Computed values

ordered Cs0.5Rb0.5PbI3 (P4/mmm), at a pressure of 3 GPa
functional: DFT (PBEsol)
lattice constant a: 5.992 Å
lattice constant c: 11.99 Å
density: 5.375 g/cm³
mean distance to the nearest neighbour: 3.239 Å
shortest distance from Rb to its first shell of neighbours: 4.165 Å
longest distance from Rb to its first shell of neighbours: 4.237 Å

CdCr2NiO6 (P1)
functional: PBE+U
lattice constant a: 5.092 Å
lattice constant b: 5.135 Å
lattice constant c: 5.561 Å

Sc2OSeTe (R3m)
functional: DFT (PBEsol)
lattice constant a: 3.652 Å
lattice constant c: 24.73 Å
density: 5.448 g/cm³
mean distance to the nearest neighbour: 2.468 Å

CrNbO10S2 (P4)
functional: DFT (PBEsol)
lattice constant a: 6.439 Å
lattice constant c: 3.824 Å
density: 3.866 g/cm³
mean distance to the nearest neighbour: 1.580 Å
shortest distance from Nb to its first shell of neighbours: 1.907 Å
longest distance from Nb to its first shell of neighbours: 2.025 Å

MoS8TiW2 (P3m1), -3% [11-20] uniaxial strain
functional: PBE+D3(BJ)
lattice constant a: 3.177 Å
lattice constant c: 24.07 Å
density: 6.180 g/cm³
mean distance to the nearest neighbour: 2.392 Å
shortest distance from W to its first shell of neighbours: 2.397 Å
longest distance from W to its first shell of neighbours: 2.422 Å

NbSSe3W (P3m1)
functional: rev-vdW-DF2
lattice constant a: 3.345 Å
lattice constant c: 12.74 Å
density: 7.337 g/cm³
mean distance to the nearest neighbour: 2.532 Å

AgCu3Ni2Sn2 (Pmm2)
functional: DFT (r2SCAN)
lattice constant a: 4.011 Å
lattice constant b: 4.025 Å
lattice constant c: 7.083 Å
density: 9.488 g/cm³
mean distance to the nearest neighbour: 2.634 Å
shortest distance from Ag to its first shell of neighbours: 2.730 Å

O6SW (P4/mmm), at a pressure of 3 GPa
functional: DFT (PBEsol)
lattice constant a: 3.688 Å
lattice constant c: 6.985 Å
density: 5.450 g/cm³
mean distance to the nearest neighbour: 1.752 Å
mean distance from the S site to its 6 nearest neighbours: 1.762 Å